At the HISS level, an N dangling bond bonded to three Ga, close to the interface of Si3N4 on polar GaN faces (0.8 Å into the GaN from interface 2, the N face, (000-1), of GaN against Si3N4, total charge +1, reaction: N-H + H on an anion → bare N + H2) (remark: one path at one site in one model; a doubtful saddle; no saddle lies above both ends; a lower spin state wasn't relaxed; not checked against measurements) shows a forward barrier of 5.84 eV.
At the HISS level, a regular Si–O bond near the a-SiO2/a-InGaZnO4 interface (model 2) (0.8 Å into the amorphous SiO2 from interface 2, total charge 0, reaction: Si-O + H2O → Si-OH + H-O) (remark: one path at one site in one model; an end point may not be fully relaxed; more than one step, with one saddle converged; not checked against measurements) shows a forward barrier of 1.33 eV.